amorphous oxide with a metal composition of In:Ga:Zn = 1:1:4, nearest metal to an H on metal at interstitial H (charge -1) by LAK ΔSCF on r2SCAN geometries (remark: not checked against measurements; a learned potential made the glass; some sites include a lasting rearrangement of the glass; most sites probably have a lower form) → 1σ width of the Zn 2p core-level shift (CLS) distribution for the 17 sites where that species is Zn 0.20 eV
low-density amorphous InGaZnO4 (5.24 g/cm³), metal atom (of those within 4 Å) whose 1s level changes most at interstitial H (charge +1) by LAK ΔSCF on r2SCAN geometries (remark: not checked against measurements; a learned potential made the glass; some sites include a lasting rearrangement of the glass) → 1σ width of the Zn 2p core-level shift (CLS) distribution for the 16 sites where that species is Zn 0.29 eV